Within r2SCAN+rVV10+SOC, a neutral vacancy on the Se sublattice (site 3 of 6) in Hf1 Se6 Ta1 Ti1 in No. 156 (supercell of 36 atoms) is found to have a DOS near EF (about ±0.4 eV) of 0.460 states/eV per atom.

Within BEEF-vdW, Ta replacing Y (14-fold site) in Ir3 Y5 in No. 193 (1-in-20 replacement) is found to have a DOS near EF (about ±0.4 eV) of 0.763 states/eV per atom.

Within r²SCAN, Sr replacing Lu in Ba2 Lu1 O6 W1 in No. 225 (1-in-4 replacement) is found to have a DOS near EF (about ±0.4 eV) of 0.300 states/eV per atom.

Sn replacing In in In1 Mg2 Rh4 Ti1 in No. 123 (1-in-4 replacement) was studied in r2SCAN+D3(BJ), where its DOS near EF (about ±0.4 eV) equals 0.239 states/eV per atom.

Within GGA-PBEsol, Te replacing Se in Bi2 Pt3 Se2 in No. 199 (1-in-8 replacement) is found to have a DOS near EF (about ±0.4 eV) of 0.275 states/eV per atom.

Neutral In on the Rh site in B1 In1 Ni1 Rh2 in No. 123 (supercell of 30 atoms) was studied in HSE12, where its DOS near EF (about ±0.4 eV) equals 0.270 states/eV per atom.

As1 La6 P2 Te3 in No. 2 was studied in AM05, where its DOS near EF (about ±0.4 eV) equals 0.418 states/eV per atom.

CaY2Au3 in P4/mmm was studied in r²SCAN, where its DOS near EF (about ±0.4 eV) equals 0.559 states/eV per atom.